Simulation summary

| formula | case | functional | remark | result |
|---|---|---|---|---|
| atomic F on the Ni-terminated δ-Ni2Si(100) surface | axes b < a < c, the most weakly bound atom of an adsorbed layer of 9.6 F atoms/nm² (5 per cell), with the others left on the surface, most stable site | rev-vdW-DF2 | the layer reconstructs the surface, and other reconstructions may be lower; metastable, as a structure with another adatom moved lies lower | greatest distance moved by a host atom under the combined influence of the cell's F atoms 1.39 Å; elastic energy stored in the cell's host lattice by all its fluorine atoms 2.22 eV |
| H at the transition state for diffusion into the stepped Ir(211) surface | the least strongly bound of 15.1 H/nm² adsorbed atoms (11 per cell), the others staying on the surface, on the path between its preferred site in the top 2.15 Å and its preferred site 2.15 to 4.3 Å below the surface | rev-vdW-DF2 | - | greatest distance moved by a host atom under the combined influence of the cell's H atoms 0.15 Å; elastic energy stored in the cell's host lattice by all its hydrogen atoms 0.67 eV |